First-principles data

- one W atom on defect-free freestanding single-layer 1H-MoSe2: RPBE on r2SCAN+rVV10 geometries (remark: not checked against measurements; the top is a crossing of two electronic states; assumes that the spin changes freely; a lower state that displaces an atom of the sheet isn't counted) Eb for penetration through the sheet, from the most stable site 1.55 eV
- gas-phase dissociative electron attachment e⁻ + Se(OH)(OiPr) → Se(OiPr)⁻ + OH: r2SCAN-D4//ωB97X-D3(BJ) (remark: not checked against measurements) thermochemical threshold at 0 K 1.02 eV
- molybdenum in No. 229, uniaxial tension along [100] superimposed on a constant hydrostatic pressure of 8 GPa, other stress components relaxed, stress and strain relative to the hydrostatic state: RPBE Cauchy stress at 12.5% tensile strain 29.5 GPa, Cauchy stress at 13.8% tensile strain 29.0 GPa, Cauchy stress at 15% tensile strain 27.6 GPa
- methylated a-SiO2 (SiOCH model) with 2.8 Si-CH3 and 1.4 OH per nm², SiCl4 adsorbed, 1.45 nm² surface unit cell, gas-phase pressure of 10 Pa: transition-state theory on ωB97M-V//r2SCAN+rVV10 (remark: not checked against measurements; one patch of a glass that a learned potential made; the slab may have a lower form) base-10 logarithm of the equilibrium fractional coverage of the intact adsorbate at 250 °C, without reactions -7.7
- electron-attachment-induced CO loss from gas-phase Mo(C2H4)(CO)2 giving Mo(C2H4)(CO)⁻: r2SCAN-D4//ωB97X-D3(BJ) (remark: not checked against measurements; a ground state's spin is unsure) thermochemical threshold at 0 K 1.43 eV
- CH3CH2C adsorbed on Al/Sc-terminated Al3Sc(111): r2SCAN+rVV10//rev-vdW-DF2 (remark: the same calculation in rev-vdW-DF2 missed its lab check) formation energy w.r.t. CH4(g) + H2(g) 2.86 eV
- gas-phase reaction BCl → B + Cl: a collision-limit estimate on ωB97M-V//PBE0-D3(BJ) (remark: not checked against measurements) upper-bound log10 k(p→∞) at 200 °C, with k in s⁻¹ -41.7, upper-bound log10 k(p→∞) at 300 °C, with k in s⁻¹ -31.7, upper-bound log10 k(p→∞) at 400 °C, with k in s⁻¹ -24.7
- indium gallium oxide (amorphous, 1 In per 1 Ga), O atom (bonded to 1 In and 2 Ga; 2.79 Å from the defect) at an O vacancy holding two H (charge +2; as one H on metal and a hydroxyl; the missing O was bonded to 1 In and 2 Ga; nearest metals Ga at 1.8 Å, Ga at 1.9 Å, In at 2.4 Å, Ga at 3.4 Å and In at 3.8 Å): LAK on r2SCAN geometries (remark: such values missed their lab check; a learned potential made the glass) ¹⁷O C_Q 4.62 MHz
- bare Mo(110) versus dried amorphous SiO2, with strained, exposed Si and 1.4 free OH per nm², initial uptake of MoCl5 with no inhibitor, precursor at 10 Pa: transition-state theory on optB88-vdW//r2SCAN+rVV10 (no better than guessing on published processes) (remark: r2SCAN+rVV10 missed its lab check on sticking probabilities; first steps on ideal surfaces, not a film's selectivity; one patch of a glass that a learned potential made; the slab has a lower form; this approach missed its lab check on selectivity; uptake on Mo(110) may be too high; uptake on dried SiO2 may be too high) log10 of the uptake rate on Mo(110) over that on dried SiO2 (250 °C) 0.0, log10 of the uptake rate on Mo(110) over that on dried SiO2 (400 °C) 0.0, log10 of the uptake rate on Mo(110) over that on dried SiO2 (550 °C) 0.2
- free pair of neutral nickel and indium atoms, lowest-energy state found, classical scattering from the repulsive branch, Ni incident on In at rest, as a function of laboratory energy: scalar-relativistic r2SCAN (remark: not checked against measurements) cross-section for nuclear stopping at an energy of 151 eV 292 eV Å², cross-section for nuclear stopping at an energy of 453 eV 554 eV Å², cross-section for nuclear stopping at an energy of 1511 eV 995 eV Å², cross-section for nuclear stopping at an energy of 4534 eV 1610 eV Å²
- bare Cu(111), reaction Ti(NMe2)4 → C8H23N4Ti* + H* (by C-H scission; Ti(NMe2)4 = tetrakis(dimethylamido)titanium), 0.88 nm² cell: optB88-vdW//r2SCAN+rVV10 (remark: r2SCAN+rVV10 missed its lab check on barriers; crowded by its periodic images) transition-state energy relative to the adsorbed state 0.96 eV, ETS relative to the separated reactants -0.23 eV
- surface reaction CH2CC(C)CHCHC_ads → CH2CCCHCHC_ads + C_ads at the Ni/Si-terminated (111) surface of NiSi: harmonic transition-state theory on rev-vdW-DF2 (remark: this method missed its lab check on barriers) decadic logarithm of the forward rate coefficient in s⁻¹ at 200 °C -2.8, decadic logarithm of the forward rate coefficient in s⁻¹ at 300 °C -0.1, decadic logarithm of the forward rate coefficient in s⁻¹ at 400 °C 1.7
- La substituting for Hf paired with an O vacancy at the 180° domain wall on (010) in polar orthorhombic (Pca2₁) HfO2, Pbca-like wall with tetragonal mode reversed and polar layers in registry, q = +1, defect pair at (0, 0, 0) and (-0.25, -0.25, -0.25) in the nonpolar parent cell, 3-fold coordinated O site, one pair per 53 Å² of wall: LDA on r2SCAN+rVV10 geometries (remark: not checked against measurements; the defect changes its form as the wall passes; uncorrected for its images' field, which can attract the wall) magnitude of the energy change of the defect from one domain to the other 1.236 eV
- carborundum in No. 216, (111) extrinsic stacking fault: r2SCAN (remark: not checked against measurements) fault energy per unit area -1.0 mJ/m², unrelaxed fault energy 1.2 mJ/m²
- bare Ag(111), ordered monolayer of the thiol C6H6S (R-SH → RS* + ½ H2, R = phenyl): r2SCAN+rVV10 on rev-vdW-DF2 geometries (remark: this kind of calculation missed its lab check; without the metal adatoms that real thiolates bind) surface coverage that minimizes the energy per molecule (out of 3.47, 3.97 and 4.63) 3.47 molecules/nm²
- Ce-doped monoclinic HfO2 (P21/c) with 6.25% of cation sites substituted, on a (001) polar-phase template at 0% epitaxial strain, in its own energetically favored orientation, one Hf30Ce2O64 quasirandom configuration: r2SCAN+rVV10 (remark: not checked against measurements) shortest pseudocubic lattice parameter 5.046 Å, intermediate pseudo-cubic cell parameter 5.252 Å, longest pseudocubic lattice constant 5.268 Å
- H-passivated InN(0001), except at the reaction site, reaction Al(CH3)3(g) + NH2* → NH(Al(CH3)2)* + CH4(g) (exchange with a surface group; the two bonds swap partners) at a surface In atom, H coverage of 3/4 monolayer, adjacent In-H group, surface supercell of 1.30 nm²: RPBE//r2SCAN+rVV10 (remark: not checked against measurements; other bonds change too; the surface rearranged as it relaxed) barrier height with respect to the start of the path 1.72 eV, ETS relative to separated reactants 0.79 eV, backward barrier from the adsorbed products 1.28 eV
- Cu at the Ru(0001)/N-terminated WC-type TaN(0001) coincidence interface, solute coverage 1 atom per 1.01 nm², 16:13 coincidence cell, 13.9° rotation, TaN strained 2.2% and 2.2%: r2SCAN (remark: not checked against measurements; an idealized interface, with no sites tried inside the TaN) ΔE_seg for the most stable segregation site, bulk Ru substitutional reference (negative = attractive) -0.90 eV
- amorphous Ga-Zn oxide (Ga:Zn = 2:1), Ga atom (bonded to 4 O at 1.80 to 1.93 Å) (the lower in coupling of 2 such), defect-free, quenched sample 2: HSE06 on r2SCAN geometries (remark: such values missed their lab check; a learned potential made the glass; the sign means little, as η is near 1) ⁷¹Ga quadrupole coupling constant (C_Q) -24.6 MHz
- a-HfO2 with a surface OH coverage of 6.7 per nm², reaction Hf(NMe2)4 → HfC8H24N4(H)* (in which the surface's O-H bond parts, with what it took from the surface in brackets; Hf(NMe2)4 = tetrakis(dimethylamido)hafnium) at a full inhibitor layer of (dimethylamino)trimethylsilane (bound by SiMe3(NMe2) + H* → SiC3H9* + C2H7N; 2.5 per nm²), 1.19 nm² surface unit cell, gas-phase pressure of 10 Pa: transition-state theory on ωB97M-V//r2SCAN+rVV10 (remark: not checked against measurements; a product has no bond to the surface, and might desorb; one patch of a glass that a learned potential made; the product can fall back, so it assumes a further step that takes 1 s; with estimated vibrations) common logarithm of the net per-site reaction rate in s⁻¹ at 150 °C, competition from other reactions ignored -12.2, common logarithm of the net per-site reaction rate in s⁻¹ at 250 °C, competition from other reactions ignored -13.8, common logarithm of the net per-site reaction rate in s⁻¹ at 350 °C, competition from other reactions ignored -15.0
- amorphous phase of In-Ga-Zn-O with 3:2:1 cation stoichiometry, nearest metal to an H on metal at interstitial H (charge -1): r2SCAN (remark: such values missed their lab check, which had only other elements; a learned potential made the glass; some sites aren't minima in HSE06; most sites probably have a lower form) absolute value of C_Q(¹¹⁵In), averaged over 4 In-occupied sites 280 MHz, smallest ¹¹⁵In NMR quadrupolar coupling magnitude C_Q among 4 sites where the atom in question is indium 175 MHz, largest ¹¹⁵In NMR quadrupolar coupling magnitude C_Q among 4 sites where the atom in question is indium 476 MHz, ¹¹⁵In C_Q magnitude std. dev. (1σ, 4 In sites) 136 MHz
- the aqueous cleavage of the Si-N bond of Si(NH2)3-NHSi(OH)3 (a cluster model of silicon nitride) by HF with H3O⁺, 3 further explicit waters, etchant at 1 mol/L, its parts already together, an alternative to the lowest path found, associative path: LC-ωPBE-D3(BJ)/SMD//B3LYP-D4 (remark: this method missed its lab check; ωB97M-V's Si-N barriers are far below those from measured etch rates) Gibbs free energy of activation ΔG‡ at 25 °C for the greatest climb from the reactants or any previously reached minimum 85.7 kJ/mol
- ruthenium (0001) bearing a complete H adlayer in the fcc positions, surface Ru atom (bonded to 2 H and 9 Ru; level with the adsorbate-free surface's top heavy atom) beside intact adsorbed Zr(NMe2)4, coverage = 0.99/nm2: RPBE ΔSCF on r2SCAN+rVV10 geometries (remark: its lab check passed, but had no case like this; partly dissociated, with a bond stretched by over 18%; a bond of the surface opens) BE(Ru 3d5/2) relative to the Fermi edge with single-line experimental calibration 279.71 eV, binding energy offset of the ruthenium 3d5/2 photoemission peak from the substrate's own peak -0.28 eV
- elementary step CH2CCHCCH* → CHCCHCCH* + H* at the Al/Ir-terminated (110) surface of IrAl: optB88-vdW//rev-vdW-DF2 (remark: the same calculation in rev-vdW-DF2 missed its lab check) activation energy from the adsorbed reactant 0.67 eV, apparent activation energy relative to the gas-phase reactant -2.72 eV
- hydrogen-terminated (100) surface of Si0.5Ge0.5 (2×1 reconstruction, one H per dimer atom), reaction Si-H* + ZrCl4 → Si-ZrCl3* + HCl (ligand exchange on a hydrogen-ended surface), 1.22 nm² supercell: transition-state theory on r2SCAN+rVV10 (remark: not checked against measurements; one random arrangement of the alloy; the products lie above the transition state) decadic logarithm of the rate per available site in 1/s, from the gas phase over the barrier, at 1 Torr and 100 °C -13.6, decadic logarithm of the rate per available site in 1/s, from the gas phase over the barrier, at 1 Torr and 200 °C -10.3, decadic logarithm of the rate per available site in 1/s, from the gas phase over the barrier, at 1 Torr and 300 °C -8.1, decadic logarithm of the rate per available site in 1/s, from the gas phase over the barrier, at 1 Torr and 400 °C -6.5, log10 of the rate constant in s⁻¹ from the adsorbed state at 100 °C -8.2, log10 of the rate constant in s⁻¹ from the adsorbed state at 200 °C -3.6
- amorphous InGaZnO4 of low density (5.24 g/cm³), Zn atom (bonded to 3 O; to 4 O without the defect; 2.47 Å from the defect) at an O vacancy holding one H (charge -1; as H on metal; the missing O was bonded to 2 Ga and 2 Zn; nearest metals Ga at 1.8 Å, Zn at 2.5 Å, Ga at 2.9 Å, In at 3.3 Å and Zn at 3.5 Å): r2SCAN (remark: such values missed their lab check; a learned potential made the glass; it may ionize in a larger cell; metals trap two of the electrons, and in HSE06 such forms are almost never as stable as charge +1; includes a lasting rearrangement of the glass) nuclear quadrupole coupling constant C_Q of ⁶⁷Zn 53.0 MHz, quadrupolar asymmetry 0.44
- monoclinic ZrO2 in P21/c, N on O's site, on the 4e site with 3 Zr + 1 O neighbours at a mean 2.21 Å: r2SCAN with HSE06 band edges (remark: the host's gap may be too narrow; this method missed its lab check) transition level ε(2+/0) measured from the VBM 1.75 eV, transition level ε(2+/0) measured down from the CBM 3.46 eV, transition level ε(0/−) measured from the VBM 2.04 eV, transition level ε(0/−) measured down from the CBM 3.16 eV
- dissociative electron attachment to gas-phase CH2(SiH3)2 yielding H⁻ and SiH3CH2SiH2, parent molecule: 1,3-disilapropane: B2GP-PLYP-D3(BJ)//ωB97X-D3(BJ) (remark: not checked against measurements) thermochemical threshold at 0 K 3.30 eV
- amorphous In2O3, O atom (bonded to 4 In; to 3 In without the defect; 2.56 Å from the defect) at interstitial H (charge -1; as H on metal; nearest metals In at 1.9 Å, In at 2.0 Å, In at 2.8 Å, In at 2.8 Å and In at 3.1 Å): LAK on r2SCAN geometries (remark: such values missed their lab check; a learned potential made the glass; usually not the lowest form at this charge; includes a lasting rearrangement of the glass) ¹⁷O C_Q 3.46 MHz
- single Si adatom on Si(111), with one H on each top Si atom: rev-vdW-DF2 (remark: the same calculation in r2SCAN+rVV10 missed its lab check on barriers; it has partly or wholly broken a bond of the surface) adatom migration barrier for hopping in the most favourable direction 1.182 eV
- elementary step CH3CH(CH2)CH3* → CH3CH(CH)CH3* + H* at the Al/Ni-terminated (110) surface of NiAl: r2SCAN+rVV10//rev-vdW-DF2 (remark: the same calculation in rev-vdW-DF2 missed its lab check) activation energy from the adsorbed reactant 0.68 eV
- Rh(C2H4)(acac) adsorbed on Rh(211), acac: acetylacetonate: rev-vdW-DF2 (remark: this method missed its lab check) ΔEf [Rh(s), CH4(g), H2O(g), H2(g) reference] 5.11 eV